First-principles data

| formula | symmetry | case | functional | remark | formation energy E_f [eV] |
|---|---|---|---|---|---|
| SnSi3 | R3m | neutral Si vacancy (V_Si) (next to 3 Si and 1 Sn), 28-atom supercell, Si-rich conditions | LDA | doubtful: it includes the strain energy of another functional's geometry | 2.6 |